Computed values

LAK on r2SCAN geometries run on amorphous InGaZnO4 of low density (5.53 g/cm³), Ga atom (bonded to 4 O; 3.51 Å from the defect) at interstitial H (charge -1; as a hydroxyl; nearest metals Zn at 2.4 Å, Ga at 2.5 Å, In at 2.5 Å, In at 2.8 Å and Ga at 3.2 Å) (remark: such values missed their lab check; a learned potential made the glass; metals trap two of the electrons, and in HSE06 such forms are almost never as stable as charge +1; includes a lasting rearrangement of the glass) finished: quadrupole coupling C_Q of ⁷¹Ga = -11.0 MHz